| Formula | Space group | Case | Theory | Remark | Result |
|---|---|---|---|---|---|
| calcite-type zinc carbonate | - | S substitutional on O (S<sub>O</sub>) | r²SCAN with HSE06 band edges | further charges may be stable | unpaired electron count at charge +1 1; unpaired electron count at charge 0 0.00 |
| Bi(HSeO<sub>3</sub>)(SeO<sub>3</sub>) | No. 9 | Pb substitutional on Bi (Pb<sub>Bi</sub>) | r²SCAN+rVV10 with HSE06 band edges | - | unpaired electron count at charge +1 0.00; unpaired electron count at charge 0 1; unpaired electron count at charge -1 0.00 |
| sodium thioarsenite (Na<sub>3</sub>AsS<sub>3</sub>) | No. 198 | As self-interstitial (As<sub>i</sub>) | r²SCAN with HSE06 band edges | - | unpaired electron count at charge +1 0.00; unpaired electron count at charge 0 1; unpaired electron count at charge -1 0.00 |
| H-type lanthanum disilicate | No. 2 | O self-interstitial (O<sub>i</sub>) | r²SCAN with HSE06 band edges | - | unpaired electron count at charge +2 0.00; unpaired electron count at charge +1 1; unpaired electron count at charge 0 0.00; unpaired electron count at charge -2 0.00 |
| monoclinic indium monoselenide | - | N substitutional on Se (N<sub>Se</sub>) | r²SCAN+rVV10 with HSE06 band edges | - | unpaired electron count at charge 0 1; unpaired electron count at charge -1 0.00 |
| YNiSb | F-43m | C on Sb's site | r²SCAN with HSE06 band edges | - | unpaired electron count at charge +2 1; unpaired electron count at charge -1 0.00 |
| Ca<sub>5</sub>Si<sub>2</sub>N<sub>6</sub> | No. 12 | La substitutional on Ca (La<sub>Ca</sub>), site 4g at 0 0.19 0 | r²SCAN with HSE06 band edges | further charges may be stable | unpaired electron count at charge +1 0.00; unpaired electron count at charge 0 1 |
| Sr<sub>5</sub>SeS<sub>4</sub> | No. 12 | S vacancy (V<sub>S</sub>), site 4i at 0.4 0 0.1 | r²SCAN+rVV10 with HSE06 band edges | further charges may be stable | unpaired electron count at charge +2 0.00; unpaired electron count at charge +1 1; unpaired electron count at charge 0 0.00 |
| ScInO<sub>3</sub> | No. 148 | Cl substitutional on O (Cl<sub>O</sub>) | r²SCAN with HSE06 band edges | further charges may be stable | unpaired electron count at charge +1 0.00; unpaired electron count at charge 0 1 |
| HgGa4As4Se | R3m | Se vacancy | r²SCAN+rVV10 with HSE06 band edges | - | unpaired electron count at charge 0 0.00; unpaired electron count at charge -1 1; unpaired electron count at charge -2 0.00 |
| Na<sub>2</sub>AuSb | No. 63 | Sb self-interstitial (Sb<sub>i</sub>) | r²SCAN+rVV10 with HSE06 band edges | - | unpaired electron count at charge +1 0.00; unpaired electron count at charge 0 1 |
| W3Te2Se4 | P-6m2 | Se on W's site, site 1a at 0 0 0 | r²SCAN+rVV10 with HSE06 band edges | - | unpaired electron count at charge +2 0.00; unpaired electron count at charge 0 0.00; unpaired electron count at charge -1 1; unpaired electron count at charge -2 0.00 |